1. Pd5SnAs2 [Immm]: PBEsol formation energy from the elements -0.4 eV/atom
2. MgLaCuGa2 [I-4m2]: r2SCAN+SOC (remark: doubtful: it includes the strain energy of another functional's geometry) formation energy from the elements -0.5 eV/atom
3. CaAgGe2 [P21/m]: PBEsol formation energy from the elements -0.4 eV/atom
4. CsAsH [C2/m]: HSE06 formation energy from the elements -0.4 eV/atom
5. beta′-MoO3: SCAN+rVV10 (remark: doubtful: it includes the strain energy of another functional's geometry) formation energy from the elements -2.1 eV/atom [experimental value: MoO3 (orthorhombic MoO3 type, Pnma): formation enthalpy -180.3 kcal/mol (298 K)]
6. ordered Ba0.5Ca0.5Te2 [P4/nbm]: PBEsol formation energy from the elements -1.1 eV/atom
7. V3B2 [P4/mbm]: PBEsol formation energy from the elements -0.8 eV/atom [experimental value: formation enthalpy -303.76 kJ/mol, or -0.62965 eV/atom (298 K)]
8. V5SeS3 [Cm]: RPA@r2SCAN formation energy from the elements -1.0 eV/atom
9. ScBi2S4Cl [C2/m]: HSE06 formation energy from the elements -1.1 eV/atom
10. scheelite-type BaWO4 [I41/a]: r²SCAN formation energy from the elements -2.9 eV/atom [experimental value: formation enthalpy -1703 kJ/mol (298 K)]
11. ZrNi2Ge3 [I4/mmm]: HSE06 (remark: doubtful: it includes the strain energy of another functional's geometry) formation energy from the elements -0.5 eV/atom
12. Sc2Te3 [R-3]: SevenNet-l3i5 (machine-learned potential) formation energy from the elements -1.3 eV/atom
13. ordered Sn0.6Ge0.4Se2 [C2/m], ultrathin sheet, 1-layer slab: r²SCAN (remark: doubtful: it includes the strain energy of another functional's geometry) formation energy from the elements -0.3 eV/atom
14. NbCo2 [P63/mmc]: PET-OMat-S (machine-learned potential) formation energy from the elements -0.1 eV/atom [experimental value: NbCo2 (Fd-3m): formation enthalpy -13.7 kcal/mol, or -0.198 eV/atom (298 K)]
15. Ag4Cu3 [I4mm]: LDA (remark: doubtful: it includes the strain energy of another functional's geometry) formation energy from the elements 0.1 eV/atom
16. CdSnS2 [P63mc]: PBEsol formation energy from the elements -0.5 eV/atom
17. NiAgCu4Al2 [R3m]: r2SCAN+rVV10 (remark: doubtful: it includes the strain energy of another functional's geometry) formation energy from the elements -0.1 eV/atom
18. Hf6AlAs2 [P-62m]: LAK (remark: doubtful: it includes the strain energy of another functional's geometry) formation energy from the elements -0.6 eV/atom
19. YHfCoAs2 [P63mc]: HSE06 (remark: doubtful: it includes the strain energy of another functional's geometry) formation energy from the elements -1.1 eV/atom
20. VFe3Mn2Ge2N2 [Fmm2]: SevenNet-0 (machine-learned potential) formation energy from the elements -0.3 eV/atom
21. α-BiSeO3Cl: PBEsol formation energy from the elements -1.1 eV/atom
22. Sc4CS3 [Cmmm]: BLYP formation energy from the elements -1.7 eV/atom
23. CrPd4Au4 [I4/mmm]: PBEsol (remark: not the ground state) formation energy from the elements -0.1 eV/atom
24. LiCrGe2O6 [C2/c]: HSE06 formation energy from the elements -2.0 eV/atom